C<sub>10</sub>H<sub>14</sub>N<sub>2</sub>O<sub>4</sub>S in #2 by r2SCAN+rVV10 → electron density of states mass 6.0 m_e, effective density of conduction states at 300 K 3.7e+20 per cm³, distance to the next conduction band 0.01 eV, hole mass 22 m_e, hole density of states mass 13 m_e, effective density of valence states at 300 K 1.2e+21 per cm³
CuI<sub>4</sub>In in #82 by r2SCAN+rVV10 → electron density of states mass 0.45 m_e, effective density of conduction states at 300 K 7.6e+18 per cm³, distance to the next conduction band 1.83 eV, hole mass 1.9 m_e, hole density of states mass 3.0 m_e, effective density of valence states at 300 K 1.3e+20 per cm³
NbMn2P12 in C2/c by DFT (r2SCAN) → electron density of states mass 2.4 m_e, effective density of conduction states at 300 K 9.2e+19 per cm³, distance to the next conduction band of its spin 0.17 eV, hole mass 3.8 m_e, hole density of states mass 5.2 m_e, effective density of valence states at 300 K 2.9e+20 per cm³
C<sub>6</sub>CdCs<sub>2</sub>FeN<sub>6</sub> in #225 by DFT (r2SCAN) → electron density of states mass 9.8 m_e, effective density of conduction states at 300 K 7.7e+20 per cm³, distance to the next conduction band 0.00 eV, hole mass 4.5 m_e, hole density of states mass 15 m_e, effective density of valence states at 300 K 1.4e+21 per cm³
C<sub>20</sub>H<sub>13</sub>BrO<sub>2</sub>S in #2 by r2SCAN+rVV10 → electron density of states mass 6.5 m_e, effective density of conduction states at 300 K 4.1e+20 per cm³, distance to the next conduction band 0.00 eV, hole mass 5.2 m_e, hole density of states mass 7.0 m_e, effective density of valence states at 300 K 4.7e+20 per cm³
AgCa<sub>2</sub>Ni<sub>2</sub>O<sub>12</sub>V<sub>3</sub> in #142 by r2SCAN+U → electron density of states mass 12 m_e, effective density of conduction states at 300 K 1.1e+21 per cm³, distance to the next conduction band of its spin 0.00 eV, hole mass 21 m_e, hole density of states mass 12 m_e, effective density of valence states at 300 K 1.1e+21 per cm³
AgCl<sub>6</sub>Cs<sub>2</sub>Y in #225 by r2SCAN+rVV10 → electron density of states mass 2.2 m_e, effective density of conduction states at 300 K 8.2e+19 per cm³, distance to the next conduction band 0.00 eV, hole mass 1.2 m_e, hole density of states mass 9.2 m_e, effective density of valence states at 300 K 7e+20 per cm³
Hf<sub>2</sub>LiN<sub>4</sub>Pr in #63 by DFT (r2SCAN) → electron density of states mass 0.42 m_e, effective density of conduction states at 300 K 6.8e+18 per cm³, distance to the next conduction band 0.89 eV, hole mass 1.1 m_e, hole density of states mass 1.8 m_e, effective density of valence states at 300 K 6e+19 per cm³
Cu<sub>2</sub>S<sub>2</sub>TeZr in #12 by DFT (r2SCAN) → electron density of states mass 0.90 m_e, effective density of conduction states at 300 K 2.2e+19 per cm³, distance to the next conduction band 0.44 eV, hole mass 0.28 m_e, hole density of states mass 0.59 m_e, effective density of valence states at 300 K 1.2e+19 per cm³
LaRbSSe in #160 by r2SCAN+rVV10 → electron density of states mass 1.6 m_e, effective density of conduction states at 300 K 5e+19 per cm³, distance to the next conduction band 1.08 eV, hole mass 1.3 m_e, hole density of states mass 2.4 m_e, effective density of valence states at 300 K 9.3e+19 per cm³
InMnScTe<sub>3</sub> in #11 by r2SCAN+rVV10 → electron density of states mass 1.4 m_e, effective density of conduction states at 300 K 4.1e+19 per cm³, distance to the next conduction band of its spin 0.00 eV, hole mass 0.36 m_e, hole density of states mass 0.67 m_e, effective density of valence states at 300 K 1.4e+19 per cm³
α-ZnC<sub>2</sub>O<sub>4</sub>·2H<sub>2</sub>O by r2SCAN+rVV10 → electron density of states mass 2.6 m_e, effective density of conduction states at 300 K 1e+20 per cm³, distance to the next conduction band 0.18 eV, hole mass 1.8 m_e, hole density of states mass 9.6 m_e, effective density of valence states at 300 K 7.5e+20 per cm³
HfSe2 in R-3m by r2SCAN+rVV10 → electron density of states mass 1.4 m_e, effective density of conduction states at 300 K 4.1e+19 per cm³, distance to the next conduction band 2.66 eV, hole mass 0.36 m_e, hole density of states mass 0.94 m_e, effective density of valence states at 300 K 2.3e+19 per cm³
AlGeSe<sub>3</sub> in #162 by r2SCAN+rVV10 → electron density of states mass 0.19 m_e, effective density of conduction states at 300 K 2e+18 per cm³, distance to the next conduction band 0.67 eV, hole mass 1.0 m_e, hole density of states mass 4.5 m_e, effective density of valence states at 300 K 2.4e+20 per cm³
BiF<sub>6</sub>Tl in #163 by DFT (r2SCAN) → electron density of states mass 1.7 m_e, effective density of conduction states at 300 K 5.4e+19 per cm³, distance to the next conduction band 0.68 eV, hole mass 2.0 m_e, hole density of states mass 4.2 m_e, effective density of valence states at 300 K 2.2e+20 per cm³
K<sub>2</sub>Se<sub>3</sub>Si in #12 by r2SCAN+rVV10 → electron density of states mass 0.92 m_e, effective density of conduction states at 300 K 2.2e+19 per cm³, distance to the next conduction band 1.08 eV, hole mass 1.8 m_e, hole density of states mass 1.8 m_e, effective density of valence states at 300 K 5.9e+19 per cm³
FK<sub>3</sub>O<sub>4</sub>Se in #140 by DFT (r2SCAN) → electron density of states mass 0.66 m_e, effective density of conduction states at 300 K 1.3e+19 per cm³, distance to the next conduction band 1.12 eV, hole mass 3.9 m_e, hole density of states mass 9.5 m_e, effective density of valence states at 300 K 7.4e+20 per cm³
C15H9ClN4O in P-1 by r2SCAN+rVV10 → electron density of states mass 12 m_e, effective density of conduction states at 300 K 1.1e+21 per cm³, distance to the next conduction band 0.08 eV, hole mass 2.9 m_e, hole density of states mass 6.3 m_e, effective density of valence states at 300 K 3.9e+20 per cm³
HgMgO<sub>2</sub> in #15 by DFT (r2SCAN) → electron density of states mass 0.58 m_e, effective density of conduction states at 300 K 1.1e+19 per cm³, distance to the next conduction band 0.43 eV, hole mass 1.3 m_e, hole density of states mass 2.3 m_e, effective density of valence states at 300 K 8.6e+19 per cm³
K<sub>4</sub>O<sub>3</sub>Zn in #2 by DFT (r2SCAN) → electron density of states mass 0.44 m_e, effective density of conduction states at 300 K 7.4e+18 per cm³, distance to the next conduction band 1.30 eV, hole mass 16 m_e, hole density of states mass 15 m_e, effective density of valence states at 300 K 1.4e+21 per cm³
Br<sub>6</sub>NaScV in #163 by r2SCAN+U+rVV10 → electron density of states mass 14 m_e, effective density of conduction states at 300 K 1.3e+21 per cm³, distance to the next conduction band of its spin 0.00 eV, distance to the conduction bottom of the other spin 0.02 eV, hole mass 8.8 m_e, hole density of states mass 11 m_e
As<sub>2</sub>Ba<sub>4</sub>BrI in #10 by r2SCAN+rVV10 → electron density of states mass 0.89 m_e, effective density of conduction states at 300 K 2.1e+19 per cm³, distance to the next conduction band 0.01 eV, hole mass 3.5 m_e, hole density of states mass 5.8 m_e, effective density of valence states at 300 K 3.5e+20 per cm³
K2DyTmS4 in P2/m by r2SCAN+rVV10 → electron density of states mass 1.2 m_e, effective density of conduction states at 300 K 3.2e+19 per cm³, distance to the next conduction band 0.01 eV, hole mass 0.85 m_e, hole density of states mass 1.6 m_e, effective density of valence states at 300 K 5.3e+19 per cm³
CK<sub>2</sub>O<sub>7</sub>PSc in #11 by DFT (r2SCAN) → electron density of states mass 11 m_e, effective density of conduction states at 300 K 9.7e+20 per cm³, distance to the next conduction band 0.00 eV, hole mass 37 m_e, hole density of states mass 18 m_e, effective density of valence states at 300 K 1.9e+21 per cm³